Computed values

Crystal & Symmetry & Case & Method & Result \\
\hline
ZrGe$_{3}$O$_{8}$ & P2/m, #10 & - & DFT (PBEsol) & Ge–neighbour distance averaged over the 6 closest atoms 1.915 Å \\
GeSb2Te4 & R-3m & (10-11) surface, 11.0 Å film & DFT (PBEsol) & surface energy per unit area 0.3 J/m2 \\